BeTe in P4_2/mnm | DFT-HSE06 | volume: 23.4 Å³ per atom
Mn3Ga2Al in Cmmm | DFT-r2SCAN | volume: 14.1 Å³ per atom
CdGa32Al3N36 in P3m1 | DFT-r2SCAN | volume: 11.4 Å³ per atom
K8FeW3O16 in P2/m | r2SCAN+U | volume: 17.9 Å³ per atom
Y4BiTa11O36 in P-1 | r2SCANh | volume: 12.4 Å³ per atom
Zr36CoAl17C18 in Amm2 | DFT-r2SCAN | volume: 17.3 Å³ per atom
Ta17Se3S4 in P4/nmm | r2SCAN+rVV10 | volume: 17.8 Å³ per atom
Y3Ga3V2O12 in Ia-3d | DFT-r2SCAN | volume: 11.7 Å³ per atom
Cd2SiS4 in Fddd | DFT-r2SCAN | volume: 22.6 Å³ per atom
RuAs in Pm-3m | DFT-r2SCAN | volume: 14.3 Å³ per atom
SnICl in Pmmn | rev-vdW-DF2 | volume: 36.5 Å³ per atom
Pt3Sc2Te3 in Imm2 | DFT-r2SCAN | volume: 23.8 Å³ per atom